{"compound": "[Sn(H3SiO4)2(H2O)2] in water", "system": "seesaw, singlet, ligand bound by 2 O, protonated at O ×6; ligand, in any protonation state: silicate", "method": "ωB97M-V/SMD//B3LYP-D4 with no outer waters", "Wiberg bond index between Sn and the ligand O atom": 0.56, "minimum tin–water Wiberg bond index": 0.17, "maximum Sn–OH₂ Wiberg bond index": 0.18}